{"formula": "β-Si3N4", "case": "V_N-B_Si pair, charge +1, spin 1/2, on the N site with 3 Si at a mean 1.73 Å, about Cs symmetry, nucleus: N with 3 Si at 1.69 to 1.75 Å, 1.69 Å from the atom with the most spin", "xc": "r²SCAN on HSE06 geometries", "remark": "this charge is never the stable one", "quadrupole coupling eQVzz/h of ¹⁴N [MHz]": -2.00, "net spin on the atom (in its Voronoi cell) [electrons]": 0.081}
{"formula": "intermediate of the gas-phase ligand exchange Ru(MeCp)2 + AlH3 → RuH(MeCp) + AlH2(MeCp)", "case": "singlet, both breaking and forming bonds present", "xc": "PW6B95-D3(BJ)//ωB97X-D3(BJ)", "remark": "not checked against measurements", "enthalpy at 298 K relative to the separated reactants [kJ/mol]": -17.0}
{"formula": "2×1-reconstructed Si0.5Ge0.5(100) surface, one F per dimer atom", "case": "etch step (*Si)2(*SiF)GeF + HF(g) → (*Si)(*SiF)GeF2 + *SiH (HF breaking the Ge-Si back bond), reactant-state bonds at one Ge centre: r(Ge–F) = 1.74 Å, r(Ge–Si) = 2.40/2.41/2.46 Å, cell area = 1.22 nm²", "xc": "transition-state theory on r²SCAN+rVV10", "remark": "this method missed its lab check on barriers; one random arrangement of the alloy", "log10 of the rate of crossing the barrier in s⁻¹ (from the gas at 1 Torr, per free site, 25 °C)": -16.7, "log10 of the rate of crossing the barrier in s⁻¹ (from the gas at 1 Torr, per free site, 250 °C)": -8.3, "log10 of the rate of crossing the barrier in s⁻¹ (from the gas at 1 Torr, per free site, 600 °C)": -3.7, "log10 of the rate constant of crossing the barrier in s⁻¹ (from the adsorbed state, 25 °C)": -15.9, "log10 of the rate constant of crossing the barrier in s⁻¹ (from the adsorbed state, 250 °C)": -3.6, "log10 of the rate constant of crossing the barrier in s⁻¹ (from the adsorbed state, 600 °C)": 2.9}
{"formula": "clean (100) surface of TiN", "case": "recoil ejection of Ti from the surface, titanium at a depth of 0.16 Å from the slab's highest atom, attached through 5 Ti–N bonds, recoiling perpendicularly outward, 0 K, 0.71 nm² cell", "xc": "RPBE on r²SCAN geometries", "remark": "not checked against measurements; the free atom's calculated spin isn't the real one's", "frozen-atom removal energy (to take neutral Ti far away with every atom frozen) [eV]": 8.89}
{"formula": "cubic C", "sg": "Fd-3m, No. 227", "case": "Be_C, spin magnetic moments of 3 and 2 μB in charge states +1 and 0, respectively", "xc": "DD-r²SCAN", "remark": "the spin is unsure", "mass-weighted displacement ΔQ between the charge states (+1/0) [amu^½ Å]": 0.42, "largest displacement of an atom between the charge states (+1/0) [Å]": 0.08}
{"formula": "gas-phase reaction Rh(MeCp)(chd) → Rh(cyclo[CH2CHCHCHCHCH]) + MeCpH", "case": "MeCpH: 1-methylcyclopentadiene, chd: 1,3-cyclohexadiene", "xc": "transition-state theory on r²SCAN-D4//PBE0-D3(BJ) with Lindemann falloff", "remark": "the same calculation in ωB97M-V missed its lab check on main-group rates; the saddle lies below the separated products; a ground state's spin is unsure", "log10 of the rate constant in s⁻¹ (300 °C, in 100 Pa of N2)": -12.2}
{"formula": "protonolysis reaction SiCl(CH3)3(g) + HCOOH(g) → SiCl(CH3)2(OCHO)(g) + CH4(g)", "xc": "PW6B95-D3(BJ)//ωB97X-D3(BJ)", "reaction enthalpy at 298 K [kJ/mol]": -99.6}
{"formula": "amorphous InGaZnO4 with a low mass density of 5.24 g cm⁻³", "case": "Zn atom (bonded to 4 O; 3.98 Å from the defect) at an O vacancy holding one H (charge +1; as H on metal; the missing O was bonded to 1 In, 1 Ga and 1 Zn; nearest metals Zn at 1.8 Å, In at 2.0 Å, Ga at 2.8 Å, Zn at 3.0 Å and Zn at 3.3 Å)", "xc": "DFT (r2SCAN)", "remark": "not checked against measurements; a learned potential made the glass; the structure isn't a minimum in HSE06; without the cell's charged background, about 0.2 eV higher per unit of positive charge; with the core hole its sign may differ", "initial-state Zn 1s binding-energy shift (relative to its element's mean in the defect-free film) [eV]": -0.37, "initial-state Zn 1s binding-energy shift (relative to the same atom without the defect) [eV]": -0.07}
{"formula": "acid hydrolysis of the Si-O bond in the silicon oxynitride cluster model Si(NH2)(OH)2-OSiH3 by aqueous H3O⁺", "case": "associative pathway, 3 additional explicit waters, etchant concentration 1 mol/L", "xc": "LC-ωPBE-D3(BJ)/SMD//B3LYP-D4", "remark": "this method missed its lab check; the change with temperature is unreliable; probably overstates the barrier, as another protonated group would leave first", "log10 of the Eyring rate per bond in s⁻¹ (80 °C, 1 mol/L of etchant)": 7.4, "log10 of the Eyring rate per bond in s⁻¹ (160 °C, 1 mol/L of etchant)": 6.5}
{"formula": "single Al adatom on a free monolayer of MoS2, with one top S in 16 missing", "case": "unreacted on the surface", "xc": "HSE06+D3(BJ)//r²SCAN+rVV10", "remark": "the same calculation in r2SCAN+rVV10 missed its lab check", "binding energy against the free atom (positive if bound) [eV]": 3.43}
{"formula": "Al impurity replacing Hf at the 180° DW on (010) in the polar o-phase (Pca2_1) of HfO2", "case": "wall without tetragonal-mode reversal or polar-layer shift, moving with O kept inside its cation tetrahedron, one q = -1 defect per 53 Å² of wall, located at (0, 0, 0) in the non-polar parent cell", "xc": "r²SCAN on r²SCAN+rVV10 geometries", "remark": "not checked against measurements", "barrier for the same area of wall without the defect [eV]": 0.282}
{"formula": "(Ca, Ti)-codoped AlN in the rocksalt structure (4.17% and 4.17% of cation sites, respectively)", "case": "zero pressure, one Al44Ca2Ti2N48 SQS", "xc": "r²SCAN+rVV10", "effective coordination number of N": 5.9, "mean bond length of N [Å]": 2.035}
{"formula": "gas-phase reaction Ni(C5Me5)2 → Ni(C5Me5) + C5Me5", "xc": "ωB97M(2)//PBE0-D3(BJ)", "remark": "not checked against measurements; a ground state's spin is unsure", "bond dissociation enthalpy at 298 K [kJ/mol]": 383.9}
{"formula": "clean (-111)-oriented monoclinic ZrO2 surface", "case": "N atom (bonded to 2 C and Si, and to Zr of the surface) of intact adsorbed SiMe3(NMe2), at a coverage of 0.75/nm²", "xc": "r²SCAN+rVV10", "shortest bond length N-C [Å]": 1.48, "longest bond length N-C [Å]": 1.49, "bond length N-Si [Å]": 1.81, "bond length N-Zr (to the surface) [Å]": 2.56, "height above the adsorbate-free surface's top heavy atom [Å]": 1.7}
{"formula": "B3 AlAs", "case": "Ni_i, neutral defects at 1e20 cm⁻³", "xc": "PBEsol (partly with r²SCAN force constants) + T-matrix and Boltzmann transport", "remark": "the same calculation in r2SCAN missed its lab check; rough, as an atom is too loosely held to be harmonic", "mean phonon-defect scattering rate from the force-constant change alone (0.5 THz) [ns⁻¹]": 0.012, "mean phonon-defect scattering rate from the force-constant change alone (1 THz) [ns⁻¹]": 0.27, "mean phonon-defect scattering rate from the force-constant change alone (1.5 THz) [ns⁻¹]": 2.9, "mean phonon-defect scattering rate from the force-constant change alone (2 THz) [ns⁻¹]": 49, "mean phonon-defect scattering rate from the force-constant change alone (3 THz) [ns⁻¹]": 65, "mean phonon-defect scattering rate from the force-constant change alone (4 THz) [ns⁻¹]": 55}
{"formula": "gaseous AlH2(NCO)", "case": "name: dihydrido(isocyanato)aluminium", "xc": "ωB97M-V//ωB97X-D3(BJ)", "change in the cation's energy on relaxing from the neutral's geometry [eV]": -0.15, "change in the anion's energy on relaxing from the neutral's geometry [eV]": -0.38}
{"formula": "gas-phase dissociative ionization e⁻ + GeH(vinyl) → Ge(vinyl)⁺ + H + 2 e⁻", "xc": "PBE0-D3(BJ)//ωB97X-D3(BJ)", "remark": "not checked against measurements", "thermochemical threshold energy at 0 K [eV]": 9.68}
{"formula": "wurtzite InN", "sg": "P63mc, No. 186", "case": "P_N, chemical potentials referenced to the elemental phases", "xc": "rev-vdW-DF2 with HSE06 band edges", "remark": "an unsure finite-size correction; not checked against measurements", "formation energy with Fermi level in mid gap [eV]": 0.75, "most stable charge with Fermi level in mid gap [e]": 0.00}
{"formula": "gaseous GaMe2(OMe)", "case": "name: methoxodimethylgallium", "xc": "B2GP-PLYP-D3(BJ)//ωB97X-D3(BJ)", "remark": "not checked against measurements; the ion is at best metastable", "adiabatic electron affinity [eV]": -0.04, "anion vertical detachment energy [eV]": 0.88}
{"formula": "amorphous SiO2 surface with an OH density of 4.1 nm⁻²", "case": "reaction O-[C4H12NSi]* + HfCpCl3 → O-Hf(C5H5)Cl2* + [C4H12NSi]Cl (HfCpCl3 = trichloro(cyclopentadienyl)hafnium) at a full inhibitor layer of bis(dimethylamino)dimethylsilane (bound by SiMe2(NMe2)2 + H* → SiC4H12N* + C2H7N; 2.1 per nm²), less one molecule per cell,, 1.45 nm² supercell", "xc": "r²SCAN+rVV10", "remark": "one patch of a glass that a learned potential made; the reference layer relaxed to a lower form; the slab has a lower form", "reacting Si-Cl distance at the transition state [Å]": 2.43, "reacting Hf-O distance at the transition state [Å]": 2.30, "reacting Si-O distance at the transition state [Å]": 2.17, "reacting Hf-Cl distance at the transition state [Å]": 2.57}
{"formula": "gas-phase reaction BH3 + H2O → BH2(OH) + H2", "xc": "transition-state theory on r²SCAN-D4//PBE0-D3(BJ)", "remark": "not checked against measurements; the barrier from the reactants' complex may be much higher", "log10 of the rate per molecule in s⁻¹ under 100 Pa of the co-reactant (200 °C)": 1.7, "log10 of the rate per molecule in s⁻¹ under 100 Pa of the co-reactant (300 °C)": 2.0, "log10 of the rate per molecule in s⁻¹ under 100 Pa of the co-reactant (400 °C)": 2.2}
{"formula": "hydroxylated bixbyite In2O3(111) surface with a bridging OH density of 3.4 nm⁻²", "case": "reaction O-H* + Si2Cl6 → O-Si(SiCl3)Cl2* + HCl (first ligand exchange; SiCl3 = trichlorosilyl), 1.78 nm² surface cell", "xc": "transition-state theory on RPBE//r²SCAN+rVV10", "remark": "r2SCAN+rVV10 missed its lab check on barriers; other bonds change too", "log10 of the rate of crossing the barrier in s⁻¹ (from the gas at 1 Torr, per free site, 400 °C)": -7.7}
{"formula": "monolayer WSe2 capped with amorphous HfO2", "case": "O atom (bonded to 2 Hf at 1.98 to 2.00 Å with an angle of 103°; 0.0 Å from the defect's centre; 1.6 Å into the amorphous HfO2 from the interface) at an O dangling bond (backed by two Hf) (charge -1; 1.6 Å into the amorphous HfO2 from the interface) in a stack", "xc": "r²SCAN ΔSCF on HSE06+D3(BJ) geometries", "remark": "atoms' shifts narrowly missed their lab check; one small model of the interface", "core-level O 1s binding-energy shift (relative to the mean line inside the amorphous HfO2 without the defect) [eV]": -1.30}
{"formula": "[Y(H2O)8]3+ + C2H3O2- = [Y(C2H3O2)(H2O)6]2+ + 2 H2O (aqueous)", "case": "ligand, in any protonation state: acetate", "xc": "ωB97M-V/SMD//B3LYP-D4 with 12 explicit outer waters plus a DLPNO-CCSD(T) correction found without them", "remark": "the same calculation in ωB97M-V/SMD missed its lab check; the method's mean absolute error on like measurements is 2.3 log units", "log10 of the binding constant at 25 °C": 5.5}
{"formula": "sapphire (Al2O3)", "case": "P_O", "xc": "DD-RSH-CAM", "remark": "an unsure finite-size correction; the carriers may be the host's own; a charge may not be stable; the host's gap may be too wide; this method missed its lab check", "transition level above valence band (+7/+5) [eV]": 2.31, "transition level below conduction band (+7/+5) [eV]": 7.67}
{"formula": "isolated neutral Na–Se atom pair", "case": "lowest-energy electronic solution found", "xc": "scalar-relativistic r²SCAN", "highest occupied orbital energy (1.8 Å apart) [eV]": -4.90, "highest occupied orbital energy (2 Å apart) [eV]": -4.66, "highest occupied orbital energy (2.2 Å apart) [eV]": -4.50}
{"formula": "gaseous W(CO)(N2)", "case": "name: carbonyl(dinitrogen)tungsten", "xc": "ωB97M-V//ωB97X-D3(BJ)", "remark": "spin-contaminated", "W 6s share of the extra electron's orbital in the relaxed anion [%]": 63, "W 5d share of the extra electron's orbital in the relaxed anion [%]": 10, "share of the extra electron's orbital in the relaxed anion that lies outside the free atoms' occupied shells [%]": 20, "root-mean-square radius of the extra electron's orbital in the relaxed anion [Å]": 2.1}
{"formula": "a proton bound to O at the 180° domain wall on (110) in polar orthorhombic (Pca21) Hf0.5Zr0.5O2", "case": "with the tetragonal pattern reversed and the polar layers in register, cations ordered in planes that alternate along c, charge +1, defect at (0.25, 0.25, 0.25) of the non-polar parent's cell, 4-fold O site, one defect per 74 Å² of wall, wall moving with oxygen crossing the cation plane", "xc": "PBEsol on r²SCAN+rVV10 geometries", "remark": "not checked against measurements; depends on the cell's width", "barrier for the same area of wall without the defect [eV]": 0.256}
{"formula": "reaction Ru(CH2CHCHCH2)(PhEt)* → Ru(CH2CHCHCH)(PhEt)* + H* on Ru(0001) precovered with 10.1 H per nm²", "case": "1.59 nm² cell, PhEt: ethylbenzene", "xc": "harmonic transition-state theory on optB88-vdW//rev-vdW-DF2", "remark": "the same calculation in rev-vdW-DF2 missed its lab check on clean surfaces' barriers; the barrier may be far too high, as the path may not begin at the reactant's lowest pose; the search may have missed a lower arrangement of the layer; may be too fast, as any rise to the separated fragments isn't counted", "log10 of the forward rate constant in s⁻¹ (200 °C)": 2.6, "log10 of the forward rate constant in s⁻¹ (300 °C)": 4.4, "log10 of the forward rate constant in s⁻¹ (400 °C)": 5.6, "log10 of the reaction probability per collision from the gas (300 °C, if the layer doesn't block it)": 0.0}
{"formula": "the reaction CH3* → CH2* + H* on Ni(111)", "xc": "harmonic transition-state theory on r²SCAN+rVV10//rev-vdW-DF2", "remark": "the same calculation in rev-vdW-DF2 missed its lab check on barriers", "log10 of the forward rate constant in s⁻¹ (200 °C)": 6.5, "log10 of the forward rate constant in s⁻¹ (300 °C)": 7.7, "log10 of the forward rate constant in s⁻¹ (400 °C)": 8.6, "log10 of the backward rate constant in s⁻¹ (300 °C, per site at unit coverages)": 8.1}
{"formula": "the gas-phase oxidative addition Ir(acac)(cod) + H2 → IrH2(acac)(cod)", "case": "acac: acetylacetonate, cod: 1,5-cyclooctadiene", "xc": "transition-state theory with Eckart tunneling on r²SCAN-D4//ωB97X-D3(BJ)", "remark": "the same calculation in ωB97M-V missed its lab check on rates; may be far slower at low pressure", "log10 of the rate constant in cm³ molecule⁻¹ s⁻¹ (100 °C, high-pressure limit)": -18.8, "log10 of the rate constant in cm³ molecule⁻¹ s⁻¹ (200 °C, high-pressure limit)": -17.4, "log10 of the rate constant in cm³ molecule⁻¹ s⁻¹ (300 °C, high-pressure limit)": -16.4, "log10 of the rate constant in cm³ molecule⁻¹ s⁻¹ (400 °C, high-pressure limit)": -15.8}
{"formula": "amorphous HfO2 with 6.7 OH per nm²", "case": "F atom (bonded to B; accepting an H bond from O; one of 2 alike) of intact adsorbed BF3, coverage 0.84 per nm²", "xc": "PBEsol ΔSCF on r²SCAN+rVV10 geometries", "remark": "its lab check passed, but had no case like this; one small patch, and a learned potential made the glass; a bond of the surface opens", "core-level F 1s binding energy (from the vacuum level of the adsorbate-free surface, calibrated to one measured line) [eV]": 690.81}